[DFT (PBEsol)] Hf3CN2 (Immm, No. 71), (001) face, slab thickness = 4.8 Å: theoretical band gap = 0.00 eV
[HSE06@PBE] ordered Mg0.25Cd0.75S0.5Se0.5 (Cm, No. 8): theoretical band gap = 1.90 eV
[PBE0@PBE] OsSnS (Pmn21): theoretical band gap = 1.56 eV
[HSE06@PBE] In2GaP2As (Imm2, No. 44): theoretical band gap = 1.27 eV